Relaxed structures from a DFT study of the gas-phase ligand exchange GaH(CH3)2 + BH3 → GaH2(CH3) + BH2CH3

They can include metastable forms and fragments. Learned potentials proposed many of the starting structures.

The reactants' complex (1 B, 2 C, 1 Ga and 10 H atoms, singlet), relaxed in ωB97X-D3(BJ):
14
pbc="F F F"
Ga 0.207 -0.101 -0.062
C 1.706 0.34 1.111
H 1.379 0.978 1.944
H 2.492 0.871 0.551
H 2.158 -0.575 1.526
C 0.104 -1.205 -1.671
H -0.92 -1.224 -2.071
H 0.777 -0.817 -2.452
H 0.414 -2.239 -1.453
H -0.847 1.344 -0.256
B -1.714 0.818 0.531
H -1.771 1.519 1.505
H -1.285 -0.326 0.919
H -2.702 0.618 -0.122

An intermediate (1 B, 2 C, 1 Ga and 10 H atoms, singlet), relaxed in ωB97X-D3(BJ):
14
pbc="F F F"
Ga -1.001 -0.045 -0.172
C -0.602 -1.653 -1.202
H 0.477 -1.726 -1.399
H -0.933 -2.56 -0.674
H -1.126 -1.621 -2.171
C 0.581 0.461 1.361
H 1.636 0.419 1.669
H 0.014 1.006 2.127
H 0.297 -0.616 1.446
H -2.295 0.371 0.588
B 0.765 1.302 -0.089
H 1.591 0.799 -0.81
H -0.313 1.393 -0.837
H 0.907 2.469 0.162
